crystal & case & theory & remark & jump length across the barrier [Å] & largest net host-atom displacement for the hop across the barrier [Å] & ΔE‡ for that one hop from the shallower to the deeper site (coarser settings) [eV] & hopping barrier for that one jump from its deeper minimum, using coarser settings [eV] \\
\hline
Ta$_3$N$_5$ glass & one He atom, at one cell's bottleneck, in a ring of 5 Ta and 5 N atoms, centred 1.91 Å from the nearest atom of the undisturbed glass, closest contact He to Ta 2.10 Å & r²SCAN+rVV10 & a learned potential made the glass; bonds of the glass change & 2.7 & 0.8 & 0.06 & 1.14 \\
TiO$_2$ glass & one N2 molecule, in the limiting constriction of one cell, whose centre lies 1.57 Å from the nearest atom of the undistorted network, shortest contact 2.17 Å for N···O & r²SCAN+rVV10 & a learned potential made the glass; bonds of the glass change; the gas only turns or shifts at the saddle; the barrier is only a lower bound for its path; a lower path may be missing & 0.3 & 0.2 & 0.46 & 0.71 \\
amorphous Y2Si2O7 & one Ne atom, at one cell's bottleneck, in a ring of 3 Y, 1 Si and 4 O atoms, centred 1.74 Å from the nearest atom of the undisturbed glass, closest contact Ne to O 2.27 Å & r²SCAN+rVV10 & a learned potential made the glass; bonds of the glass change & 4.5 & 0.3 & 0.94 & 1.35 \\
InGaZnO$_4$ glass & one Kr atom, at one cell's bottleneck, in a ring of 3 Ga, 2 In, 1 Zn and 6 O atoms, centred 0.95 Å from the nearest atom of the undisturbed glass, closest contact Kr to Zn 2.45 Å & r²SCAN+rVV10 & a learned potential made the glass; bonds of the glass change; one of the path's saddles is unconfirmed, so the barrier may be too low; a lower path may be missing & 4.2 & 1.5 & 0.31 & 2.42 \\
amorphous TiSi2O6 & one H2O molecule, at one cell's bottleneck, in a ring of 4 Ti, 5 Si and 9 O atoms, centred 1.92 Å from the nearest atom of the undisturbed glass, closest contact H to O 2.21 Å & r²SCAN+rVV10 & a learned potential made the glass; a lower path may be missing & 1.8 & 0.8 & 0.09 & 0.52 \\
Al$_2$SiO$_5$ glass & one Ne atom, at one cell's bottleneck, in a ring of 4 Al, 2 Si and 6 O atoms, centred 1.43 Å from the nearest atom of the undisturbed glass, closest contact Ne to O 2.23 Å & r²SCAN+rVV10 & a learned potential made the glass & 3.8 & 0.7 & 1.04 & 1.92 \\
As$_2$Se$_3$ glass & one N2 molecule, in the limiting constriction of one cell, whose centre lies 2.17 Å from the nearest atom of the undistorted network, shortest contact 2.96 Å for N···As & r²SCAN+rVV10 & a learned potential made the glass; one of the path's saddles is unconfirmed, so the barrier may be too low; a lower path may be missing; the top is approximate, as no saddle converged & 1.7 & 1.8 & 0.12 & 0.13 \\
HfAl$_2$O$_5$ glass & one Ar atom, at one cell's bottleneck, in a ring of 4 Al, 1 Hf and 5 O atoms, centred 0.97 Å from the nearest atom of the undisturbed glass, closest contact Ar to Al 2.41 Å & r²SCAN+rVV10 & a learned potential made the glass; bonds of the glass change; a lower path may be missing & 3.7 & 1.3 & 0.47 & 1.88 \\
ZrSiO$_4$ glass & one Ne atom, at one cell's bottleneck, in a ring of 3 Zr, 2 Si and 5 O atoms, centred 1.99 Å from the nearest atom of the undisturbed glass, closest contact Ne to O 2.25 Å & r²SCAN+rVV10 & a learned potential made the glass & 2.5 & 0.5 & 0.17 & 0.40 \\
MgSiO$_3$ glass & one Kr atom, at one cell's bottleneck, in a ring of 3 Mg, 3 Si and 6 O atoms, centred 1.19 Å from the nearest atom of the undisturbed glass, closest contact Kr to Mg 2.59 Å & r²SCAN+rVV10 & a learned potential made the glass; bonds of the glass change; a lower path may be missing & 2.2 & 1.4 & 0.26 & 0.65 \\